{"formula": "Mo3V13", "sg": "Amm2", "xc": "DFT-r2SCAN", "absorption of a small sphere in water (400 to 700 nm) [μm²/μm³]": 11, "absorption of a small sphere in water (700 to 1350 nm) [μm²/μm³]": 4.7}
{"formula": "W2CrCuO8", "sg": "C2/c", "xc": "r2SCAN+U", "magnetic moment [μB/atom]": 0.0}
{"formula": "Tl2CuBr3Cl", "sg": "Immm", "xc": "r2SCAN+rVV10", "states at Fermi level with spin-orbit coupling [per eV per atom]": 0.16}
{"formula": "Cu5Pt6", "sg": "P1", "xc": "DFT-r2SCAN", "plasma frequency [eV]": 3.34, "rms Fermi velocity [×10⁵ m/s]": 3.03, "resistivity times mean free path [×10⁻¹⁶ Ω m²]": 15.3, "lowest plasma frequency [eV]": 2.76, "highest plasma frequency [eV]": 3.93, "resistivity times mean free path along best axis [×10⁻¹⁶ Ω m²]": 11.8}